Simulation summary

Formula, Space group, System, Theory, Remark, Typical F–F NN distance [angstrom], Typical nearest-neighbor distance from F to Al [angstrom], Typical Al–Al NN distance [angstrom]
cubic Al, "Fm3̄m, No. 225", "F randomly substituted for Al, 5.8 per 100 lattice sites", PBEsol, many defects may have changed form on relaxing, 3.29, 1.93, 2.78